DFT results

| Crystal | Space group | System | Theory | Surface energy [J/m2] |
|---|---|---|---|---|
| InAl₃Te₄ | P6₃mc, No. 186 | (11-20) facet | r²SCAN | 0.5 |
| Pd₁₂ZnBi₃ | P4/mmm, No. 123 | (112) facet | r²SCAN | 1.2 |
| Li₃WO₄ | P2/c, No. 13 | (011) facet | r²SCAN | 0.9 |
| Ta₂WRu | Fm-3m, No. 225 | (331) facet | r²SCAN | 3.4 |
| Cs₂Bi₄Se₇ | P2₁/m, No. 11 | (10-1) facet | r²SCAN | 0.2 |
| Sm2(CN2)3 | R-3c | (11-20) surface | r²SCAN+rVV10 | 0.7 |
| TaRh | P4/mmm | (201) surface | r²SCAN | 2.7 |
| Th(TeO₃)₂ | P2₁/c, No. 14 | (10-2) facet | r²SCAN | 0.6 |